{"compound": "CdHgS₂", "space_group": "Cm, monoclinic", "system": "under uniaxial strain of +0.5% in the [100] direction", "method": "GGA-PBEsol", "strain energy [meV atom⁻¹]": 0.076, "uniaxial stress (tension positive) [GPa]": 0.240}
{"compound": "In₂SnTe₄", "system": "2D form", "method": "PET-MAD-S 1.6 (machine-learned potential)", "remark": "without LO-TO splitting", "highest-frequency Γ mode without LO–TO splitting [1/cm]": 158}
{"compound": "GeO₆Si₂", "space_group": "C222, orthorhombic", "system": "+1% (100) biaxial strain", "method": "GGA-PBEsol", "computed minimum direct band gap [eV]": 4.544}
{"compound": "Hf₂N₄TiV", "space_group": "P2/m, monoclinic", "system": "-2.4% (001) biaxial strain", "method": "GGA-PBE", "maximum first-shell Hf–neighbour separation r_max [Å]": 2.208, "lattice strain perpendicular to the (001) planes [%]": 1.715}